Calculated properties

bare (01-12) surface of α-Fe$_{2}$O$_{3}$, reaction Fe* + BCl3(g) → [1 B in Fe's place]* + FeCl3(g) at a top Fe atom (originally bonded to 5 O), 1.35 nm² surface cell | RPBE//r2SCAN+rVV10 (remark: not checked against measurements) | ΔE of the conversion reaction: -0.50 eV